DFT results

formula	method	result
Ni-terminated δ-Ni2Si(100) (axes b < a < c) with adsorbed cyclo[C(CH2CH3)(SiCl2)CHCHCHCH]	rev-vdW-DF2	q_Bader(ads) -0.20 e; ΔΦ (after minus before adsorption) at one adsorbate per 1.57 nm² -0.36 eV; wavenumber of the stiffest harmonic adsorbate mode 3105 1/cm
reaction RhCp(CO)2* + O* → Rh(cyclo[CCHCHCHCH])(CO)2* + OH* on Rh(111)	rev-vdW-DF2	length of the breaking C-H bond in the transition state 1.39 Å; H-O bond length in the transition state (forming bond) 1.24 Å; magnitude of the imaginary frequency at the transition state in the rigid-slab approximation 1411 1/cm; q_ads(TS), net Bader charge -0.94 e; ΔZPE‡ (forward) -0.23 eV